First-principles data

According to at 0 K, r²SCAN, Ga2Te3 (Cc) has a largest clamped Pockels coefficient r of 12.72 pm/V, a largest clamped n³r of 380.7 pm/V and a clamped n³r over the permittivity along the field in the best direction of 28.05 pm/V.

According to r2SCAN, LuZrTc4 (F-43m) has a volume of 17.3 Å³ per atom.

At the r²SCAN+rVV10 level, Ba3CaOCl6 (P63mc) shows a largest coupling of a longitudinal thickness vibration of 2.7 %, a largest longitudinal piezoelectric strain coefficient of 10.9 pC/N, a largest longitudinal piezoelectric stress coefficient of 0.29 C/m², a largest transverse coefficient e31,f of a clamped film of 0.21 C/m², a largest longitudinal piezoelectric voltage coefficient of 156.6 mV m/N and a largest harvesting figure e31,f²/ε of 0.6 GPa.

At the r²SCAN+rVV10 level, orthorhombic MgGeN2 shows a formation energy of -0.79 eV per atom.

According to r²SCAN+rVV10, KBiF6 (Ia-3) has a magnetic moment of 0.00 μB per atom.

According to HSE06, HgMoO4 (C2/c) has a computed least direct gap of 3.80 eV.

At the Boltzmann equation in PET-MAD, on a structure that the potential relaxed and DFT didn't level, high-temperature LaBO3 (temperature: 300) shows a share of the lattice thermal conductivity that is tunnelling between modes at 300 K by the Boltzmann equation in a learned potential of 20 %, a share of the heat-carrying phonons' scattering that is by four-phonon collisions at 300 K by the Boltzmann equation in a learned potential of 14 % and a free path beyond which half of the heat is carried at 300 K by the Boltzmann equation in a learned potential of 6.8 nm.

At the r²SCAN+rVV10 level, PbYCuS3 (Cmcm) shows a formation energy of -1.32 eV per atom.